First-principles data

At the HSE06 hybrid DFT level, the $\mathrm{Ge_{Ga}}$-$\mathrm{Zn_{Ga}}$ complex in monoclinic gallium oxide (charge +1, spin 1/2, on the Ga site with 4 O at a mean 1.84 Å and the Ga site with 4 O at a mean 1.84 Å, about C1 symmetry, nucleus: Ga with 6 O at 1.93 to 2.07 Å, 2.03 Å from the atom with the most spin) (remark: the isotropic part lacks core polarization) shows a ⁶⁹Ga principal hyperfine coupling constant (smallest in magnitude) of -48.4 MHz, a ⁶⁹Ga A-tensor eigenvalue of intermediate magnitude of -48.6 MHz and a largest-magnitude principal value of the ⁶⁹Ga hyperfine tensor of -48.9 MHz.

According to r2SCAN meta-GGA, titanium diboride [P6/mmm] (structure type AlB$_2$, shear plane (0001), shear direction [1$\bar{1}$00], other σ$_{ij}$ = 0) (remark: this method missed its lab check) has an ideal shear strength τ$_{max}$ (first peak of true stress vs. strain) of 46.4 GPa and a ratio of ideal shear strength to shear modulus of 0.175.

According to HSE06 on r2SCAN+rVV10 geometries, polar orthorhombic (Pca21) Hf0.5Zr0.5O2 with Zn on 3.12% of the cation sites and W on 3.12% of the cation sites (stress-free, one quasi-random Hf15Zr15ZnWO64 cell, uniform polarization reversal through the tetragonal structure) (remark: the tetragonal structure is no minimum here, so the path may pass by others) has a computed E$_g$ (at the transition state) of 4.16 eV.

According to rev-vdW-DF2, substitutional As on the Se site in freestanding 1T-HfSe$_2$ monolayer (remark: a shallow level, mostly set by the cell's size; depends on the cell's size; one charge is never the lowest in HSE06 (negative U); such values missed their lab check) has an acceptor ionization energy (-1/0) of 0.21 eV, a charge-state transition level (-1/0) under the CBM of 0.36 eV and an ε(0/-1) vs. vacuum of -5.48 eV.